Computed values

Q: What does HISS give for Si on the Sb site (SiSb) in PdNiSb (space group #216) (1/8 substitution)?
A: The mean density of states in a window of roughly ±0.4 eV centred on EF is 0.427 states/eV per atom.

Q: What does WC give for Y3IrNi2Al3 (space group P-62m)?
A: The mean density of states in a window of roughly ±0.4 eV centred on EF is 0.789 states/eV per atom.

Q: What does OFR2 give for Nb5Te4 (space group #87)?
A: The mean density of states in a window of roughly ±0.4 eV centred on EF is 0.654 states/eV per atom.

Task: estimate the AM05 result for BaCaCoNaN (space group #74).
Answer: mean density of states in a window of roughly ±0.4 eV centred on EF 0.587 states/eV per atom

Task: estimate the r²SCAN+SOC result for ZrTiAs (space group I4/mmm).
Answer: mean density of states in a window of roughly ±0.4 eV centred on EF 0.560 states/eV per atom

Q: What does DFT-LDA give for ZrVCuAgGa4 (space group #25)?
A: The mean density of states in a window of roughly ±0.4 eV centred on EF is 0.659 states/eV per atom.

Task: estimate the GGA-PBEsol result for Bi8O8Te3S (space group #123).
Answer: mean density of states in a window of roughly ±0.4 eV centred on EF 0.049 states/eV per atom and E_mix (ref. Bi2O2S and Bi2O2Te, both Pnnm) 11.92 meV per atom

Task: estimate the HSEsol result for Pb on the Ni site (PbNi) in gamma′-trinickel aluminide (space group #221) (with 16.7% lead).
Answer: mean density of states in a window of roughly ±0.4 eV centred on EF 0.298 states/eV per atom, spin polarization ratio near the Fermi energy 9.35 %, total spin moment ms of the cell 0.581 μ_B and maximum local spin moment 0.493 μ_B